{"formula": "ordered ScTe0.5S0.5", "sg": "P6_3/mmc", "case": "(0001) biaxial strain, ε = -2.4%", "xc": "DFT (PBEsol)", "atomic volume [Å³ per atom]": 20}